Crystal  Space group  System  Functional  Remark  Result
tetragonal HfZrAg2  P4mm  niobium replacing zirconium (NbZr), 10% Nb  OFR2  -  DOS near E_F (about ±0.4 eV) 0.531 states/eV per atom
tetragonal Sr2H2BrI  P4mm  neutral strontium vacancy (VSr) (site 1 of 2), 24-atom cell, from the pure elements  r2SCAN+rVV10  doubtful: it includes the strain energy of another functional's geometry  E_form 8.44 eV